Computed values

Crystal  Symmetry  System  Theory  Remark  Result
lead tin bromide (PbSnBr<sub>4</sub>)  P4/nmm  -  rVV10  -  theoretical smallest direct gap 1.567 eV
Al2PSb  R3m  -  hybrid DFT (HSE06)  -  theoretical band gap 1.10 eV
calcium zirconium tin oxide (Ca<sub>2</sub>ZrSnO<sub>6</sub>)  I4/m  -  DFT (PBEsol)  doubtful  mean electron mass 0.56 electron masses
ordered LaI<sub>1.5</sub>Br<sub>1.5</sub>  P-6  -  hybrid DFT (HSE06)  -  theoretical band gap 3.70 eV
ordered Sn<sub>0.5</sub>Ge<sub>0.25</sub>Si<sub>0.25</sub>  Pmm2  -1% strain applied along the [001] axis  MACE-MPA-0 (machine-learned potential)  -  energy relative to the unstrained cell 0.299 meV/atom; uniaxial stress, positive in tension -0.345 GPa
CoMoS2Se2  -  sheet, +3% uniaxial strain in its plane, at right angles to a shortest lattice vector, other dimensions held  DFT (PBE)  -  mean distance to the nearest neighbour 2.356 Å; height between the outermost atoms 3.155 Å; shortest distance from Co to its first shell of neighbours 2.271 Å; longest distance from Co to its first shell of neighbours 2.474 Å
ordered Si<sub>0.5</sub>Ge<sub>0.5</sub>  Pmma  (100)-plane biaxial strain: -2.4%  PW91  -  energy relative to the unstrained cell 14.36 meV/atom; mean in-plane stress, positive in tension -4.451 GPa
2H-tungsten(IV) selenide  P6<sub>3</sub>/mmc  -  rVV10  -  mean electron mass 0.52 electron masses